r2SCAN+rVV10 predicts that the 180° domain wall on the (10-10) plane in wurtzite Al0.796La0.204N (the zigzag inversion boundary IDB*, one random arrangement of 216 sites) (remark: not checked against measurements) has a domain-wall energy of 150 mJ/m² and a mean barrier for sideways motion of the flat domain wall by one step of 478 mJ/m².
r2SCAN gives a rhenium interstitial defect in diamond cubic elemental silicon in Fd-3m (in its lowest form at each charge) an Ω_rel at q = 0 of -0.1 Å3, a dE_f/dε for biaxial strain in the (001) plane, tension positive, q = 0 of 0 meV/% and a strain derivative of the defect formation energy under uniaxial tension along [110], charge state 0 of 0 meV/%.
RPBE-D3//r2SCAN+rVV10 predicts that Ru(EtCp)2 adsorbed on β-Si3N4(0001) with 6.0 F and 6.0 NH per nm² (coverage 0.67 per nm², intact) (remark: not checked against measurements) has a binding energy to the surface (negative if bound) of -0.68 eV.
r2SCAN-D4//ωB97X-D3(BJ) gives the removal of CO from gaseous IrH(CO)4 to leave IrH(CO)3 (remark: not checked against measurements) a D_0 of 1.42 eV.
r2SCAN+rVV10 predicts that Ti-doped t-Hf0.5Zr0.5O2 (P42/nmc, 6.25% Ti on cation sites) (stress-free, one quasi-random Hf15Zr15Ti2O64 cell) (remark: this method missed its lab check) has a total energy difference with respect to the polar Pca2_1 polymorph of 41.5 meV per formula unit.
optB88-vdW//rev-vdW-DF2 predicts that the bond scission of adsorbed SiCl3CH3 that gives CH3* and SiCl3* on Si-terminated WSi2(112) with the tetragonal crystal structure (remark: not checked against measurements) has a reaction energy relative to isolated adsorbed species, without coadsorbate interactions of -1.16 eV.
r2SCAN+rVV10 predicts that a free-standing (001) film of 6 cation layers cut from polar orthorhombic (Pca21) ZrO2 (polar axis c, with 1 HCl taken up on each face per 27 Å² cell, faces named by its polarization as cut) (remark: not checked against measurements; the film left that phase as it relaxed, and what it became depends on the search) has an average bond length d_avg in cation layer 1 counted from the face on the positive side of the polarization of 2.119 Å, an average bond length d_avg in cation layer 2 counted from the face on the positive side of the polarization of 2.137 Å, an average bond length d_avg in cation layer 3 counted from the face on the positive side of the polarization of 2.141 Å, an average bond length d_avg in cation layer 4 counted from the face on the positive side of the polarization of 2.141 Å, an average bond length d_avg in cation layer 5 counted from the face on the positive side of the polarization of 2.135 Å and an average bond length d_avg in cation layer 6 counted from the face on the positive side of the polarization of 2.138 Å.
PBE0-D3(BJ) on r2SCAN+rVV10 geometries predicts that one CH4 molecule in bond-switching model of amorphous SiO2 at normal density (at one cell's lowest site, centred 3.34 Å from the nearest atom of the undisturbed glass, closest contact H to O 2.93 Å) (remark: not checked against measurements; the glass is a bond-switching model) has a dissolution energy (referenced to the free gas, negative if favorable) of -0.34 eV.
harmonic transition-state theory on optB88-vdW//rev-vdW-DF2 predicts that the surface reaction AlH2Cl_ads → AlHCl_ads + H_ads on IrAl(110), Al/Ir termination (remark: the same calculation in rev-vdW-DF2 missed its lab check on barriers) has a log10 of the probability of reaction per surface impingement from the gas at 300 °C of 0.0.
r2SCAN on HSE06 geometries predicts that hafnium-site copper in ordered Hf0.5Zr0.5O2 in Pc (polar orthorhombic phase, Hf and Zr in alternate (001) planes, charge 0, spin 3/2, about C1 symmetry) (remark: a lower, rearranged state exists) has a total copper spin population of 0.97 electrons, a total hafnium spin population of -0.01 electrons, a total oxygen spin population of 2.05 electrons and a total zirconium spin population of -0.01 electrons.
r2SCAN predicts that a single F-for-O substitution in an amorphous oxide with cation composition In:Ga:Zn = 2:3:1 (charge +1, as a fluoride ion, with F bonded to Ga at 1.95 Å, Ga at 2.24 Å, In at 2.40 Å, In at 2.47 Å) (remark: a learned potential made the glass) has a largest harmonic vibrational wavenumber with only the defect atoms free to move of 405 1/cm and a Bader charge of that F of -0.80 e.
PBEsol gives polar orthorhombic (Pca21) Hf0.5Zr0.5O2 with Ce on 6.25% of the cation sites ((111) film at -3% biaxial strain, one quasi-random Hf15Zr15Ce2O64 cell) (remark: not checked against measurements) an a-axis lattice parameter of 5.184 Å, a b lattice parameter of 5.019 Å and a lattice parameter c of 5.050 Å.
PBEsol predicts that wz-GaN:Zn,Si with 25% Zn and 25% Si as percentages of all cation sites (stress-free, one quasi-random Ga24Zn12Si12N48 cell, uniform polarization reversal through the layered hexagonal structure) (remark: not checked against measurements) has a polarisation switching barrier of 458.0 meV per formula unit, an energy of the switched state referenced to the as-built state, dopants staying on the same sites of 10.2 meV per formula unit and a ½ΔP on switching, c-axis component of 138.4 μC/cm2.
rev-vdW-DF2 gives SiI2(CH3)2 on the (110) surface of molybdenum (remark: some starts fell apart, so it may be short-lived) a shortest I–Mo bond length between adsorbate and surface of 2.86 Å, a longest carbon-silicon bond length in the adsorbate of 1.88 Å and a longest silicon-iodine bond length in the adsorbate of 2.66 Å.
optB88-vdW//rev-vdW-DF2 predicts that the reaction HF* → F* + H* on Ni/Si-terminated NiSi(010) (axes b < a < c) (remark: the same calculation in rev-vdW-DF2 missed its lab check; the saddle is mainly another motion than the bond's breaking) has an activation energy from the adsorbed reactant of 0.08 eV and an energy of the activated complex relative to the reactant in the gas phase of -0.15 eV.
r2SCAN predicts that As substituted for Si at the (211) twin boundary of C11b-type MoSi2 (one solute atom per 0.85 nm²) (remark: not checked against measurements) has an E_seg at the most stable segregation site, relative to a substitutional site in bulk MoSi2 (negative if bound) of -0.49 eV.
r2SCAN+rVV10 predicts that a surface In atom (bonded to 5 O, and to S of the adsorbate; 0.8 Å below the adsorbate-free surface's top heavy atom; one of 2 alike) beside reacted EtSH (split into C2H5S (on In) and H (on O)) on pristine bixbyite-type In2O3(111) (coverage 0.56 per nm²) (remark: other products may be lower) has a minimum In–O bond length of 2.13 Å, a longest In–O bond length of 2.33 Å and an interatomic distance of the In-S bond (substrate to adsorbate) of 2.65 Å.
r2SCAN predicts that Al substituting for Co at the coincidence interface of Si-terminated CoSi2(111) with Ta-terminated WC-type TaN(0001) (substituting for Co 1.2 Å from the interface plane, one solute atom per 0.86 nm², matched at 7:12 surface cells, rotated by 10.9°, TaN strained by -2.2% and -2.2%) (remark: not checked against measurements; an idealized interface, with no sites tried inside the TaN) has a solute binding energy relative to a substitutional site in bulk CoSi2, negative if bound of -0.14 eV.
PBEsol gives platinum cluster containing 6 atoms, supported on tungsten(110) (unreacted with the surface) (remark: the same calculation in r2SCAN+rVV10 missed its lab check) an energy of the heaped or upright form less the flat-lying form of 2.37 eV.
LDA gives wz-AlN:Mg,Hf with 8.33% Mg and 8.33% Hf as percentages of all cation sites ((0001) film at 0% biaxial strain, one quasi-random Al40Mg4Hf4N48 cell) (remark: not checked against measurements) a piezoelectrically stiffened longitudinal sound velocity along the c axis of 8.97 km/s.
a collision-limit estimate on r2SCAN-D4//PBE0-D3(BJ) predicts that the gas-phase reaction SbH2I → SbH2 + I (remark: not checked against measurements) has an upper limit of log10 k∞ (k∞ in s⁻¹) at 200 °C of -6.8, an upper limit of log10 k∞ (k∞ in s⁻¹) at 300 °C of -2.9 and an upper limit of log10 k∞ (k∞ in s⁻¹) at 400 °C of -0.1.
PBEsol gives interstitial H in a stack of amorphous SiO2 between Ru(0001) electrodes with 1.1 more O per nm² (3.2 Å inside the electrode from interface 2, 10.5×10¹³ per cm²) (remark: one site in one model; only its sign was checked against measurements) a change in electron barrier height, ΔΦ_B,n (positive = higher EWF) of -0.01 eV.
ωB97M-V/SMD//B3LYP-D4 predicts that the aqueous cleavage of the B-O bond of B(OH)2-OB(OH)2 (a cluster model of B2O3) by F⁻ (3 further explicit waters, etchant at 1 mol/L, associative path) (remark: this method missed its lab check) has a contribution of the gas-phase electronic energy to Δ‡G at T = 25 °C of -62.7 kJ/mol, a continuum solvation component of the Gibbs free energy barrier at 25 °C of 64.3 kJ/mol, a ZPE part of the Gibbs barrier (25 °C) of 8.4 kJ/mol, a ΔH‡_thermal (25 °C, excl. ZPE) of -3.0 kJ/mol and an activation entropy term −TΔS‡ at 25 °C of 60.8 kJ/mol.
harmonic transition-state theory on RPBE//rev-vdW-DF2 gives Ti(NH2)F4(ad) → Ti(HF)(NH)F3(ad) on TiN(100) (N/Ti-terminated) (remark: no saddle, and the path may rise further) a decadic logarithm of the forward rate coefficient in s⁻¹ at 200 °C of -3.5, a decadic logarithm of the forward rate coefficient in s⁻¹ at 300 °C of -0.7, a decadic logarithm of the forward rate coefficient in s⁻¹ at 400 °C of 1.3 and a lg(k_rev/s⁻¹) at 300 °C of 12.8.